crystal & symmetry & functional & remark & formation energy [eV per atom] \\
\hline
Li4SnO4 & P-1 & DFT (PBE) & doubtful: it includes the strain energy of another functional's geometry & -1.80 \\